DFT results

compound	space group	case	theory	remark	result
the second intermediate in the aqueous cleavage of the Si-Ge bond of Si(GeH3)(OH)2-GeH3 (a cluster model of SiGe) by F⁻	-	1 further explicit water, etchant at 1 mol/L, associative path; at this point: with the bond broken and a new group on the center	ωB97M-V/SMD//B3LYP-D4	-	net atomic charge of the silicon centre from intrinsic atomic orbitals 1.63 e; IAO atomic charge on the departing Ge atom -0.37 e; WBI of the newly formed Si–F bond 0.61
α-GeSe	-	Bi on the Ge site (Bi_Ge)	DD-RSH-CAM	a further charge may be stable; this method missed its lab check	maximum stable charge state 1 e; minimum stable charge state -1 e
tetragonal TaP	I4_1md	freestanding nanowire (growth direction [100], diameter 1.7 nm), Ta24P24 per period, 48 atoms in total	RPBE on rescaled r2SCAN geometries	-	largest local magnetic moment on any atom 0.46 μB; lowest signed atom-resolved magnetic moment (positive along the largest moment) -0.30 μB; net total of the atom-resolved magnetic moments (48-atom cell) 1.04 μB
uncoated NiAl(110) substrate	-	ordered monolayer of the amine C8H19N (R-NH2 → RNH2*, R = octyl), packing density 4.33 molecules/nm², 1 per supercell	optB88-vdW on rev-vdW-DF2 geometries	not checked against measurements; noisy by about 0.05 eV	work function of the bare surface 4.91 eV